First-principles data

Al4Co4Ni4CuAg3 [Immm] / HSE03 (remark: doubtful: it relaxed to a cell whose proportions differ from the given one's by over 8%) / electronic DOS in a window of about ±0.4 eV centered on the Fermi energy: 0.345 states/eV per atom / spin polarization near the Fermi level: -6.66 % / largest local magnetic moment (spin contribution): 1.941 Bohr magnetons / excess enthalpy over a mechanical mixture of Pmmm AlCoNiCu and Pmmm AlCoNiAg: 4.287 meV/atom